First-principles data

* orthorhombic TlTbF6 in Amm2, ion: F, by: vacancy: the learned potential PET-OMat (on structures that it relaxed and DFT didn't) F vacancy migration barrier from a machine-learned potential 0.21 eV, 3D percolation barrier for fluorine vacancy hopping, computed with a machine-learning force field (MLFF) 0.32 eV
* orthorhombic ZnVF4 in Cmmm, ion: F, by: vacancy, directions: 1: a learned potential (on structures that it relaxed and DFT didn't) F vacancy migration barrier from a machine-learned potential 0.57 eV
* hexagonal KLaF4 in P-6, ion: F, by: vacancy: the learned potential PET-MAD (on structures that it relaxed and DFT didn't) F vacancy migration barrier from a machine-learned potential 0.32 eV, 3D percolation barrier for fluorine vacancy hopping, computed with a machine-learning force field (MLFF) 0.33 eV
* tetragonal Cs2CdF4 in I4/mmm, ion: F, by: vacancy, directions: 1: a learned potential (on structures that it relaxed and DFT didn't) F vacancy migration barrier from a machine-learned potential 0.33 eV